Simulation summary

When Al12As9P2Sb in Pm is calculated with GGA-PBE, the average bond length from Sb to its 4 closest atoms is 2.624 angstrom and the average bond length from P to its 4 closest atoms is 2.413 angstrom.
We ran r²SCAN on Al5AsGaSb5 in Pmm2 and found that its average bond length from Sb to its 4 closest atoms is 2.664 angstrom.
We ran GGA-PBEsol on AlInGa2Sb4 in Pm and found that its average bond length from Sb to its 4 closest atoms is 2.699 angstrom.
When Al5GaPSb5 in Pm is calculated with GGA-PBE, the average bond length from Sb to its 4 closest atoms is 2.679 angstrom.
When Ga2In6SbAs7 in Amm2 is calculated with GGA-PBEsol, the average bond length from Sb to its 4 closest atoms is 2.707 angstrom.
We ran r²SCAN on Au4In4Sb3Sn in Amm2 and found that its average bond length from Sb to its 4 closest atoms is 2.924 angstrom.
When BiBr2O2Sb in Imma is calculated with PBE+D3(BJ), the average bond length from Sb to its 4 closest atoms is 2.209 angstrom.
When Ga6As2SbP3 in Cm is calculated with GGA-PBEsol, the average bond length from Sb to its 4 closest atoms is 2.574 angstrom and the average bond length from P to its 4 closest atoms is 2.379 angstrom.
We ran r²SCAN on GaAl3Sb4 in Pm and found that its average bond length from Sb to its 4 closest atoms is 2.672 angstrom.
We ran GGA-PBE on AlAsGaSb in I212121 and found that its average bond length from Sb to its 4 closest atoms is 2.676 angstrom.
When AsGa2In2P2Sb in Pm is calculated with r²SCAN, the average bond length from Sb to its 4 closest atoms is 2.696 angstrom and the average bond length from As to its 4 closest atoms is 2.589 angstrom.